First-principles data

Crystal & Symmetry & Method & Enthalpy of formation [eV/atom] \\
\hline
GaCu2Cl6 & C2/m, monoclinic & r2SCAN+U+rVV10 & -0.97 \\